HSE03 run on rutile titania(100) [P4_2/mnm, #136], 9.2-Å-thick slab finished: E_vac − E_CBM = 4.91 eV [expt.: TiO2 (rutile, P42/mnm): electron affinity 4 eV]
LDA run on hafnium zirconate(001) [P2_1/c, #14], 8.0-Å-thick slab finished: surface energy per unit area = 1.74 J m⁻²
r2SCAN run on TiWO4 [Cm, #8] (remark: doubtful: the gap is so narrow that the bands may be crossed or inverted) finished: calculated bandgap energy = 0.03 eV
PBE+D3(BJ) run on VWS2Se2 [P3m1, #156], As-on-S substitution (As_S) (next to 3 W), dopant: As, 25% finished: DOS near EF (about ±0.4 eV) = 0.497 states/eV per atom, spin polarization P close to the Fermi level = -13.39 %, M_tot per cell = 1.359 μ_B, highest spin moment of any atom = 0.641 μ_B
HSE06 run on CdCo2O4 [Fd-3m] finished: calculated bandgap energy = 3.65 eV
MACE-MPA-0 (machine-learned potential) run on Pb2K2Si2O7(10-10) [P-3, #147], 5.0-Å-thick slab finished: surface energy per unit area = 0.43 J m⁻²
PBE run on Ge5Si2C [P3m1], (11-20) surface, 9.4 Å film finished: VBM depth below vacuum = 4.48 eV
PBEsol run on CoFe [Pm-3m], (110) surface, 11.6 Å film (remark: doubtful: the cells may differ in a second way, such as a distortion that only some of them made, so their differences needn't come from the stated change) finished: DOS near EF (about ±0.2 eV) = 2.549 states/eV per atom